crystal & space group & case & method & remark & result \\
\hline
Ti₂ZnSb₃ & P-4m2 & neutral zinc-on-antimony antisite defect (5-fold site), supercell size: 24 atoms & hybrid DFT (HSE06) & - & DOS near EF (about ±0.4 eV) 0.506 states/eV per atom \\
(10-10)-oriented MgIn₂As₂ surface & P6₃/mmc & thickness t = 10.5 Å & hybrid DFT (HSE06) & doubtful & DOS near EF (about ±0.2 eV) 0.496 states/eV per atom \\
(11-20)-oriented La₃P₂ surface & R-3m & thickness t = 4.1 Å & DFT (r2SCAN) & - & average distance from each atom to its closest neighbor 2.794 Å; extent of the slab's atomic coordinates along the surface normal 1.867 Å; separation of the closest pair of atoms 2.781 Å \\
Li₂NbO₃ & C2/m & zinc on the lithium site (site 3 of 3), site fraction 1/12 & DFT (PBEsol) & doubtful: the moment doesn't fit the electron count, so bands are partly filled on this k-mesh & computed width of the largest electronic gap close to EF 2.037 eV; computed electronic gap between occupied and empty levels 0.000 eV \\
Pt₅PdTe₁₂ & C2/m & neutral vacant platinum site (site 2 of 3), supercell size: 36 atoms & r2SCAN+D3(BJ) & - & average outward displacement of the defect's nearest neighbors 0.053 Å; maximum host-atom displacement 0.102 Å \\
Au₆Cu & P4/mmm & neutral carbon interstitial defect, Cu-rich limit, 28-atom supercell & hybrid DFT (HSE06) & doubtful: it includes the strain energy of another functional's geometry & formation enthalpy 4.13 eV \\
rutile-type CaCl₂ & - & sodium on the calcium site, site fraction 1/8 & DFT (PBEsol) & - & energy of substitution 4.83 eV \\
Zr₂PdAl & - & (110)-oriented film, roughly 11 Å in thickness, outermost Al sites occupied by Ga & HISS & - & computed bandgap 0.00 eV \\
(110)-oriented TaW₂Mo₈ surface & C2/m & thickness t = 4.1 Å & r2SCAN+SOC & - & work function Φ 4.10 eV \\
Fe₄CoNiSn₆ & Immm & - & PET-OMat-S (machine-learned potential) & - & average volume per atom 17.7 Å^3/atom \\
SrAuCuGe₂ & I-4m2 & aluminum on the germanium site, site fraction 1/10 & hybrid DFT (HSE06) & - & energy of substitution -0.01 eV \\
ZrSnS₃Se & P1 & - & HISS & - & DOS near EF (about ±0.4 eV) 0.017 states/eV per atom \\
Al₃N₂As & P3m1 & neutral vacant nitrogen site (site 1 of 4), supercell size: 48 atoms & DFT (r2SCAN) & - & average outward displacement of the defect's nearest neighbors -0.119 Å; maximum host-atom displacement 0.564 Å \\
MgNi₂O₄ & Cmcm & germanium on the nickel site, site fraction 1/12 & DFT (r2SCAN) & - & energy of substitution -2.59 eV \\
YSc₃Al₄N₈ & Cm & neutral vacant nitrogen site (site 6 of 8), supercell size: 48 atoms & DFT (PBEsol) & doubtful & computed width of the largest electronic gap close to EF 0.412 eV \\
(10-10)-oriented CoNi₂Ga₆ surface & P-3m1 & thickness t = 13.8 Å & DFT (r2SCAN) & - & average distance from each atom to its closest neighbor 2.387 Å; extent of the slab's atomic coordinates along the surface normal 12.55 Å; separation of the closest pair of atoms 2.322 Å \\
paolovite (Pd₂Sn) & - & - & DFT (LDA) & - & DOS near EF (about ±0.4 eV) 0.357 states/eV per atom \\
SrSnSeTe & Pmm2 & Ag substituting for Sr, 1 in 8 & SevenNet-l3i5 (machine-learned potential) & - & energy of substitution 3.69 eV \\
Al₈Si & I4/mmm & - & DFT (LDA) & doubtful: it includes the strain energy of another functional's geometry & enthalpy of formation 0.03 eV per atom \\
MgAgSb & I-4c2 & gold on the silver site (9-fold site), site fraction 1/8 & DFT (r2SCAN) & - & energy of substitution -0.44 eV \\
Ga₃Al₅P₂As₆ & R3m & neutral vacant arsenic site (site 3 of 6), supercell size: 48 atoms & DFT (r2SCAN) & - & average outward displacement of the defect's nearest neighbors -0.223 Å; maximum host-atom displacement 0.510 Å \\
Ti2Fe3Pt4 & C2/m & - & MACE-MPA-0 (machine-learned potential) & - & incompressibility 190 GPa \\
BaZrGeO₅ & C2/c & neutral vacant barium site, supercell size: 32 atoms & DFT (PBEsol) & - & net spin magnetic moment per cell 2 Bohr magnetons; largest single-site spin moment (m_max) 0.427 Bohr magnetons \\
Ti3IrPdIn3 & P-6 & Mn substituting for Ti, 1 in 9 & DFT (r2SCAN) & - & energy of substitution 0.66 eV \\